First-principles data

With optB88-vdW, we obtain for the As_S defect in HfS2 (space group I41/amd) (1-in-16 replacement) (remark: doubtful) a total spin moment m_s of the cell of 0.326 Bohr magnetons and a maximum spin magnetic moment on a single atom of 0.083 Bohr magnetons. With r2SCAN, we obtain for Cd substituting for Pd (site 2 of 4) in Pd9NiSn2 (space group P4/mmm) (2.78% Cd) (remark: doubtful) a total spin moment m_s of the cell of 8.291 Bohr magnetons. Calculations on the Ta_Mo defect in wolframite-type MgMoO4 (space group P2/c) (1-in-4 replacement) with r2SCAN yield a total spin moment m_s of the cell of 1 Bohr magnetons and a maximum spin magnetic moment on a single atom of 0.196 Bohr magnetons. Calculations on the Pb_Bi defect in CsBiO2 (space group C2/c) (1-in-8 replacement) with PBEsol yield a total spin moment m_s of the cell of 1 Bohr magnetons and a maximum spin magnetic moment on a single atom of 0.168 Bohr magnetons. With r2SCAN, we obtain for Sn substituting for Sb in Al6As5Sb (space group R3) (1 in 4) (remark: doubtful) a total spin moment m_s of the cell of 0.449 Bohr magnetons and a maximum spin magnetic moment on a single atom of 0.060 Bohr magnetons. Calculations on the neutral V_I defect (2-fold site) in a sheet of YI3 (calculated in a cell of 32 atoms) with LDA yield a total spin moment m_s of the cell of 0.999 Bohr magnetons and a maximum spin magnetic moment on a single atom of 0.471 Bohr magnetons. With r2SCAN+D3(BJ)-ATM, we obtain for N substituting for S (site 2 of 2) in SeS (space group P212121) (1 in 16) a total spin moment m_s of the cell of 1 Bohr magnetons and a maximum spin magnetic moment on a single atom of 0.319 Bohr magnetons. Calculations on the Mo_Ge defect (site 2 of 3) in triclinic CaGe2O5 (1-in-12 replacement) with PBEsol yield a total spin moment m_s of the cell of 2 Bohr magnetons and a maximum spin magnetic moment on a single atom of 1.085 Bohr magnetons. With MS-PBEl, we obtain for the neutral V_Ga defect (site 3 of 5) in Ga5Al3P5As3 (space group P1) (calculated in a cell of 32 atoms) (remark: doubtful: the moment doesn't fit the electron count, so bands are partly filled on this k-mesh) a total spin moment m_s of the cell of 0.776 Bohr magnetons and a maximum spin magnetic moment on a single atom of 0.112 Bohr magnetons. Calculations on the neutral H_i defect in Cs2LiPO4 (space group Cmc21) (calculated in a cell of 32 atoms) with PBEsol yield a total spin moment m_s of the cell of 0.952 Bohr magnetons. With r2SCAN, we obtain for a neutral Au vacancy in Sr2AuSb (space group Fm-3m) (32-atom cell) (remark: doubtful) a total spin moment m_s of the cell of 0.926 Bohr magnetons. Calculations on the Sb_Se defect (next to 3 Cd and 1 Mg) in MgCd6ZnSe8 (space group P-42m) (1-in-16 replacement) with r2SCAN (remark: doubtful) yield a total spin moment m_s of the cell of 0.333 Bohr magnetons and a maximum spin magnetic moment on a single atom of 0.109 Bohr magnetons.